Simulation summary

formula; symmetry; case; functional; remark; result
tetragonal Cs3CdH5; I4/mcm, tetragonal; electrons; HSE06 + spin-orbit coupling; -; "300 K Seebeck coefficient when doped to 1e+18 carriers per cubic centimeter -572 μV K⁻¹; 300 K Seebeck coefficient when doped to 1e+19 carriers per cubic centimeter -374 μV K⁻¹; 300 K Seebeck coefficient when doped to 1e+20 carriers per cubic centimeter -183 μV K⁻¹; 300 K Seebeck coefficient when doped to 1e+21 carriers per cubic centimeter -51 μV K⁻¹"
tetragonal Pb2ZrTiO6; P4mm, tetragonal; electrons; HSE06 + spin-orbit coupling; -; "300 K Seebeck coefficient when doped to 1e+18 carriers per cubic centimeter -364 μV K⁻¹; 300 K Seebeck coefficient when doped to 1e+19 carriers per cubic centimeter -176 μV K⁻¹; 300 K Seebeck coefficient when doped to 1e+20 carriers per cubic centimeter -51 μV K⁻¹"
Na2PdH4; I4/mmm; holes; HSE06 + spin-orbit coupling; -; "300 K Seebeck coefficient when doped to 1e+18 carriers per cubic centimeter 682 μV K⁻¹; 300 K Seebeck coefficient when doped to 1e+19 carriers per cubic centimeter 484 μV K⁻¹; 300 K Seebeck coefficient when doped to 1e+20 carriers per cubic centimeter 288 μV K⁻¹; 300 K Seebeck coefficient when doped to 1e+21 carriers per cubic centimeter 124 μV K⁻¹"
PbSnTe2; R3m; holes; r²SCAN + spin-orbit coupling; The undoped crystal's own electrons and holes change the coefficient by 10 μV/K or more up to 10¹⁹ per cm³ at 300 K, up to 10²⁰ at 600 K and up to 10²⁰ at 900 K, and the second set's often at heavier doping and lower temperature too. Those values, of which some even have their sign reversed, hang on the gap, and on giving electrons and holes the same relaxation time. r2SCAN usually makes a gap too narrow. HSE06 gives these bands a gap of 0.16 eV; 300 K Seebeck coefficient when doped to 1e+18 carriers per cubic centimeter 2 μV K⁻¹
6H-CdI2; P3m1, trigonal; electrons; HSE06 + spin-orbit coupling; -; "300 K Seebeck coefficient when doped to 1e+18 carriers per cubic centimeter -517 μV K⁻¹; 300 K Seebeck coefficient when doped to 1e+19 carriers per cubic centimeter -321 μV K⁻¹; 300 K Seebeck coefficient when doped to 1e+20 carriers per cubic centimeter -138 μV K⁻¹; 300 K Seebeck coefficient when doped to 1e+21 carriers per cubic centimeter -41 μV K⁻¹"
orthorhombic BaAu2SnS4; C2221, orthorhombic; holes; r²SCAN + spin-orbit coupling; The undoped crystal's own electrons and holes change the coefficient by 10 μV/K or more up to 10¹⁸ per cm³ at 900 K, and the second set's often at heavier doping and lower temperature too. Those values hang on the gap, and on giving electrons and holes the same relaxation time. r2SCAN usually makes a gap too narrow. HSE06 gives these bands a gap of 1.40 eV; 300 K Seebeck coefficient when doped to 1e+21 carriers per cubic centimeter 18 μV K⁻¹
monoclinic Ta2PtSe7; C2/m, monoclinic; electrons; r²SCAN + spin-orbit coupling; The undoped crystal's own electrons and holes change the coefficient by 10 μV/K or more up to 10²⁰ per cm³ at 300 K, up to 10²¹ at 600 K and up to 10²¹ at 900 K, and the second set's often at heavier doping and lower temperature too. Those values hang on the overlap, and on giving electrons and holes the same relaxation time. r2SCAN can close a real gap; "300 K Seebeck coefficient when doped to 1e+18 carriers per cubic centimeter -7 μV K⁻¹; 300 K Seebeck coefficient when doped to 1e+19 carriers per cubic centimeter -7 μV K⁻¹; 300 K Seebeck coefficient when doped to 1e+20 carriers per cubic centimeter -4 μV K⁻¹"
triclinic IrP3O9; P-1, triclinic; holes; r²SCAN + spin-orbit coupling; The holes are so heavy that they may hop rather than move in bands, which the calculation assumes; 300 K Seebeck coefficient when doped to 1e+21 carriers per cubic centimeter 147 μV K⁻¹
rhombohedral SnS2; R-3m, rhombohedral; holes; HSE06 + spin-orbit coupling; -; "300 K Seebeck coefficient when doped to 1e+18 carriers per cubic centimeter 713 μV K⁻¹; 300 K Seebeck coefficient when doped to 1e+19 carriers per cubic centimeter 514 μV K⁻¹; 300 K Seebeck coefficient when doped to 1e+20 carriers per cubic centimeter 318 μV K⁻¹; 300 K Seebeck coefficient when doped to 1e+21 carriers per cubic centimeter 138 μV K⁻¹"
8H-SiC; P63mc; holes; HSE06 + spin-orbit coupling; -; "300 K Seebeck coefficient when doped to 1e+18 carriers per cubic centimeter 605 μV K⁻¹; 300 K Seebeck coefficient when doped to 1e+19 carriers per cubic centimeter 407 μV K⁻¹; 300 K Seebeck coefficient when doped to 1e+21 carriers per cubic centimeter 69 μV K⁻¹"
monoclinic Ba2ZrTaS6; P21/c, monoclinic; electrons; HSE06 + spin-orbit coupling; -; 300 K Seebeck coefficient when doped to 1e+20 carriers per cubic centimeter -8 μV K⁻¹
cubic Mg2Pb; Fm-3m, cubic; holes; HSE06 + spin-orbit coupling; -; "300 K Seebeck coefficient when doped to 1e+18 carriers per cubic centimeter -45 μV K⁻¹; 300 K Seebeck coefficient when doped to 1e+19 carriers per cubic centimeter -43 μV K⁻¹; 300 K Seebeck coefficient when doped to 1e+20 carriers per cubic centimeter -14 μV K⁻¹"
monoclinic Ba2SnTe2S2; P21/m, monoclinic; holes; r²SCAN + spin-orbit coupling; The undoped crystal's own electrons and holes change the coefficient by 10 μV/K or more up to 10¹⁸ per cm³ at 900 K, and the second set's often at heavier doping and lower temperature too. Those values hang on the gap, and on giving electrons and holes the same relaxation time. r2SCAN usually makes a gap too narrow. HSE06 gives these bands a gap of 1.30 eV; 300 K Seebeck coefficient when doped to 1e+21 carriers per cubic centimeter 21 μV K⁻¹
monoclinic Ag4CdSi2S7; Cc, monoclinic; holes; r²SCAN + spin-orbit coupling; -; 300 K Seebeck coefficient when doped to 1e+21 carriers per cubic centimeter 26 μV K⁻¹
orthorhombic Pd2Sb; Cmc21, orthorhombic; holes; HSE06 + spin-orbit coupling; -; "300 K Seebeck coefficient when doped to 1e+18 carriers per cubic centimeter -3 μV K⁻¹; 300 K Seebeck coefficient when doped to 1e+19 carriers per cubic centimeter -3 μV K⁻¹"
Nb2P4O15; P21; electrons; r²SCAN + spin-orbit coupling; The electrons are so heavy that they may hop rather than move in bands, which the calculation assumes; 300 K Seebeck coefficient when doped to 1e+21 carriers per cubic centimeter -76 μV K⁻¹
orthorhombic Y2Se2S; Cmcm, orthorhombic; holes; r²SCAN + spin-orbit coupling; The undoped crystal's own electrons and holes change the coefficient by 10 μV/K or more up to 10¹⁸ per cm³ at 900 K, and the second set's often at heavier doping and lower temperature too. Those values hang on the gap, and on giving electrons and holes the same relaxation time. r2SCAN usually makes a gap too narrow. HSE06 gives these bands a gap of 1.27 eV; 300 K Seebeck coefficient when doped to 1e+21 carriers per cubic centimeter 25 μV K⁻¹
tetragonal Sr3AlHO4; I4/mcm, tetragonal; electrons; HSE06 + spin-orbit coupling; -; "300 K Seebeck coefficient when doped to 1e+18 carriers per cubic centimeter -675 μV K⁻¹; 300 K Seebeck coefficient when doped to 1e+19 carriers per cubic centimeter -478 μV K⁻¹; 300 K Seebeck coefficient when doped to 1e+20 carriers per cubic centimeter -288 μV K⁻¹; 300 K Seebeck coefficient when doped to 1e+21 carriers per cubic centimeter -126 μV K⁻¹"
YAsTe; Pnma; electrons; HSE06 + spin-orbit coupling; -; "300 K Seebeck coefficient when doped to 1e+18 carriers per cubic centimeter -6 μV K⁻¹; 300 K Seebeck coefficient when doped to 1e+19 carriers per cubic centimeter -6 μV K⁻¹"
monoclinic Ba5Ta2O9(O2); C2/c, monoclinic; electrons; HSE06 + spin-orbit coupling; -; "300 K Seebeck coefficient when doped to 1e+18 carriers per cubic centimeter -590 μV K⁻¹; 300 K Seebeck coefficient when doped to 1e+19 carriers per cubic centimeter -391 μV K⁻¹; 300 K Seebeck coefficient when doped to 1e+20 carriers per cubic centimeter -194 μV K⁻¹; 300 K Seebeck coefficient when doped to 1e+21 carriers per cubic centimeter -50 μV K⁻¹"
orthorhombic Na5MoO4N; Cmcm, orthorhombic; holes; HSE06 + spin-orbit coupling; The holes are so heavy that they may hop rather than move in bands, which the calculation assumes; "300 K Seebeck coefficient when doped to 1e+18 carriers per cubic centimeter 804 μV K⁻¹; 300 K Seebeck coefficient when doped to 1e+19 carriers per cubic centimeter 606 μV K⁻¹; 300 K Seebeck coefficient when doped to 1e+20 carriers per cubic centimeter 408 μV K⁻¹; 300 K Seebeck coefficient when doped to 1e+21 carriers per cubic centimeter 216 μV K⁻¹"
α-FeP4; P21/c, monoclinic; electrons; r²SCAN + spin-orbit coupling; The undoped crystal's own electrons and holes change the coefficient by 10 μV/K or more up to 10¹⁸ per cm³ at 900 K, and the second set's often at heavier doping and lower temperature too. Those values hang on the gap, and on giving electrons and holes the same relaxation time. r2SCAN usually makes a gap too narrow; 300 K Seebeck coefficient when doped to 1e+21 carriers per cubic centimeter -88 μV K⁻¹
Bi2Te3-type In2Te3; -; holes; HSE06 + spin-orbit coupling; -; "300 K Seebeck coefficient when doped to 1e+18 carriers per cubic centimeter 8 μV K⁻¹; 300 K Seebeck coefficient when doped to 1e+19 carriers per cubic centimeter 8 μV K⁻¹; 300 K Seebeck coefficient when doped to 1e+20 carriers per cubic centimeter 8 μV K⁻¹"
trigonal CdSb2O6; P-31m, trigonal; holes; HSE06 + spin-orbit coupling; -; "300 K Seebeck coefficient when doped to 1e+18 carriers per cubic centimeter 816 μV K⁻¹; 300 K Seebeck coefficient when doped to 1e+19 carriers per cubic centimeter 617 μV K⁻¹; 300 K Seebeck coefficient when doped to 1e+20 carriers per cubic centimeter 420 μV K⁻¹; 300 K Seebeck coefficient when doped to 1e+21 carriers per cubic centimeter 228 μV K⁻¹"